compound	space group	method	result
Pr3SbTe2	Immm	r2SCAN+rVV10	formation energy from the elements -1.66 eV atom⁻¹
MgNb2O6	Pbcn	Boltzmann equation in r2SCAN	ratio of coherence conductivity κ_c to total lattice thermal conductivity κ_L at 300 K (BTE with the r2SCAN functional) 10.22 %; κ_L anisotropy (max/min) at 300 K from the r²SCAN phonon BTE 1.65; r2SCAN phonon thermal conductivity κ_ph in the direction of poorest heat conduction at 300 K 4.95 W/m-K; average phonon broadening relative to mode frequency at 300 K from the BTE with the r2SCAN functional 1.66 %; Tr(κ_L)/3 at 300 K from DFT (r2SCAN) and the Boltzmann transport equation 6.12 W/m-K
Sc5Pt3	P63/mcm	r2SCAN+rVV10	formation energy from the elements -1.07 eV atom⁻¹
ScNbNi2Ge2	R3m	HSE	calculated smallest direct band-gap energy E_g,dir 1.52 eV